First-principles data

GaPoBr (P21/c, #14), gallium-site nickel (Ni_Ga); r²SCAN+rVV10 with HSE06 band edges (remark: further charges may be stable); transition level ε(0/+1) measured from the VBM: 0.16 eV; transition level ε(0/+1) measured down from the CBM: 2.04 eV; transition level ε(-1/0) measured from the VBM: 0.71 eV; transition level ε(-1/0) measured down from the CBM: 1.48 eV; transition level ε(-2/-1) measured from the VBM: 2.19 eV; transition level ε(-2/-1) measured down from the CBM: 0.00 eV
Li2B6O9F2 (Cc, #9), oxygen vacancy (V_O), 4a site, fractional coordinates 0.25, 0.31, 0.57, growth limit where the defect forms most readily; r²SCAN with HSE06 band edges (remark: further charges may be stable); midgap formation energy: 1.71 eV
RbLaW2O8 (rubidium lanthanum tungstate) (C2/m, #12), oxygen vacancy (V_O), 4i position, fractional coordinates 0.49, 0, 0.65; r²SCAN with HSE06 band edges; transition level ε(-2/-1) measured from the VBM: 4.66 eV; transition level ε(-2/-1) measured down from the CBM: 0.53 eV
LuAg2Au2 (I4/m), random alloy; DFT-r2SCAN; cell volume per atom: 18.6 A^3/atom
RuSnFeO6 (P42nm, #102); DFT-r2SCAN; magnetisation μ0M: 0.24 T; electron spin polarisation at εF: -31 %
Zn8Se7S (F-43m), Se vacancy, site 4a at 0 0 0, in the growth that favours it most; r²SCAN with HSE06 band edges (remark: further charges may be stable); midgap formation energy: 1.85 eV
Sr(OH)2 (strontium dihydroxide) (Pnma, #62), strontium-site yttrium (Y_Sr); r²SCAN with HSE06 band edges; zero-phonon line for hole capture in charge state 0: 5.66 eV; Franck–Condon shift for hole capture at charge 0: 1.57 eV; avg. phonon energy (h⁺ capture at q = 0): 111 meV; classical NMP hole-capture barrier (initial charge state 0): 2.66 eV; vertical emission energy for radiative hole capture by the 0 state: 4.09 eV; 300 K emission peak width (FWHM) for capture of a VBM hole by the 0 charge state: 1.00 eV
InCuSeS (Cc, #9), indium-on-copper antisite (In_Cu); DFT-HSE06; transition level ε(+1/+2) measured from the VBM: 0.96 eV; transition level ε(+1/+2) measured down from the CBM: 0.04 eV; transition level ε(0/+1) measured from the VBM: 1.00 eV; transition level ε(0/+1) measured down from the CBM: 0.00 eV
HfO2 (Pca21), La on Hf's site next to Sc on Hf's site; PBE0 (remark: the host may rearrange around La_Hf–Sc_Hf(0)); E_bind (La_Hf^0 + Sc_Hf^0 → (La_Hf-Sc_Hf)^0, energy released on pairing): 1.07 eV
PtMgLa2O6 (P21/c, #14), platinum-on-lanthanum antisite (Pt_La), growth conditions giving the lowest defect formation energy; r²SCAN with HSE06 band edges; midgap formation energy: 2.36 eV
Cu2ZnSn0.75Ge0.25S4 (I-4, #82), randomly substituted solid solution; DFT-r2SCAN; enthalpy of formation: -0.57 eV per atom
Ca3InP3 (Pnma), In on Ca's site, site 4c at 0.27 0.25 0.29; DD-RSH-CAM (remark: further charges may be stable); transition level ε(0/+1) measured from the VBM: 1.34 eV; transition level ε(0/+1) measured down from the CBM: 0.48 eV; transition level ε(-1/0) measured from the VBM: 1.51 eV; transition level ε(-1/0) measured down from the CBM: 0.31 eV